optB86b-vdW predicts that Ce2FeCo3P4 (#21) has a magnetic moment per atom of 0.17 μ_B/atom.
r²SCAN gives AlB2As2Sb (Imm2) a theoretical bandgap energy of 0.00 eV.
r²SCAN gives In3GaP3Sb (#25) a unit-cell parameter a of 4.197 Å, a b-axis length of 8.452 Å, a length of lattice vector c of 5.929 Å, a ρ_calc of 4.966 g/cm³ and an average nearest-neighbor distance of 2.514 Å.
r²SCAN predicts that Al2B3N5 (#160) has a theoretical Eg (direct) of 4.413 eV.
GGA-PBEsol predicts that RbLiCdS2 (#119) has a formation enthalpy of -1.07 eV/atom.
TASK gives CdGaAsSe (#160) a theoretical Eg (direct) of 1.213 eV.
optPBE-vdW gives ZrV2O4 (#74) a theoretical Eg (direct) of 0.854 eV.
PET-MAD-S 1.6 (machine-learned potential) gives Ti4MoWC4 (#6) (+1.5% biaxial strain in the (001) plane, other dimensions held) a softest optical mode frequency at q = 0 (negative if unstable) of 98.76 cm⁻¹.
r²SCAN predicts that TaNbP2 (#25) has a formation enthalpy of -1.07 eV/atom.
GGA-PBEsol predicts that MnFe2ZnN (#123) (remark: without LO-TO splitting) has a maximum zone-center phonon frequency (no LO-TO splitting) of 593 cm⁻¹.
r²SCAN gives InAl3P3Sb (#156) (remark: without LO-TO splitting) a maximum zone-center phonon frequency (no LO-TO splitting) of 451 cm⁻¹.
GGA-PBEsol gives YTaO4 (yttrium orthotantalate) (#119) (remark: doubtful) an electron effective mass of 0.48 m₀.